compound & symmetry & case & functional & remark & result \\
\hline
Ta₂Mo₂CN & P3̄m1 & (112̄0) slab, 9.3 Å thick film & LDA & doubtful: it includes the strain energy of another functional's geometry & surface energy per unit area 3.1 J/m^2 \\
HfGe₂Si₃N₈ & C2/m & - & r2SCAN & - & lattice parameter along the a axis 10.01 Å; unit-cell edge length b 5.749 Å; lattice parameter c 5.782 Å \\
YScAlInN4 & Cm & - & SevenNet-0 (machine-learned potential) & - & incompressibility 184 GPa \\
hexagonal-diamond germanium & - & Be_Ge center, 2.78% Be-doped & PBEsol & - & R at 589 nm 47.11 %; refractive index n (λ = 589 nm) 5.008; optical constant k at λ = 589 nm 1.333; refractive index n (λ = 193 nm) 0.824; optical constant k at λ = 193 nm 2.386 \\
TiSi4C5 & Cm & P substituting for C (site 3 of 5), 10% P & r2SCAN & - & lattice parameter along the a axis 10.64 Å; unit-cell edge length b 3.175 Å; lattice parameter c 7.868 Å; average of the 4 shortest interatomic distances from the doping site 2.203 Å; relative variation of the volume per atom 5.792 % \\
ScAuIn₅ & P4/mmm & In_Au⁰ center, 28-atom supercell, elemental reference states & MACE-MPA-0 (machine-learned potential) & doubtful: it relaxed to a cell whose proportions differ from the given one's by over 8% & ΔE_f 1.3 eV \\
Al2TeSSe & Cc & - & PBEsol & - & electron effective mass 0.35 m₀ \\
Ta₄Nb₂TiC₇ & Cm & Ta_Nb⁰ center (site 2 of 2), 42-atom host supercell & r2SCAN-L & doubtful & DOS near E_F (about ±0.4 eV) 0.344 states/eV per atom \\